Calculated properties

compound	case	method	remark	result
α-cristobalite SiO2(101) with 4.9 single silanols per nm²	C atom (in C12H34N4Zr; bonded to 3 H and N; C-N 1.45 Å) of reacted Zr(NEtMe)4 (turned into C12H34N4Zr (with H2 from the slab, on O)), coverage 0.61 per nm²	r²SCAN on r²SCAN+rVV10 geometries	other products may be lower	Bader charge of C (ground state) 0.36 e; Bader charge of C (with the core hole, counting its charge) -0.77 e; adsorbate's gain of Bader electrons with the core hole (which overstates the charge transfer) 0.09
C-on-B substitutional defect paired with a neighbouring H adatom in unsupported monolayer h-BN	-	dielectric-dependent range-separated hybrid r²SCAN	the same atoms are lower as another defect; the conduction band edge is a weakly bound state; such values missed their lab check	transition level below conduction band (+2/0) 7.06 eV
the gas-phase dissociative ionization e⁻ + MgCl(OMe) → MgCl + OCH3⁺ (rearranged) + 2 e⁻	-	ωB97M-V//ωB97X-D3(BJ)	not checked against measurements	thermochemical threshold energy at 0 K 11.21 eV
a-In–Ga–Zn–O with cation ratio In:Ga:Zn = 3:1:1	In atom (bonded to 6 O at 2.06 to 2.60 Å), melt-quench model no. 3, without defects	r2SCAN meta-GGA	such values missed their lab check, which had only other elements; a learned potential made the glass	quadrupole coupling C_Q of ¹¹⁵In 224 MHz; field-gradient asymmetry η 0.37